hybrid DFT (HSE06) run on Ni9In2Sb (nickel indium antimonide) (P-3m1, #164) (remark: doubtful: the cell isn't fully relaxed) finished: calculated electronic band gap = 0.00 eV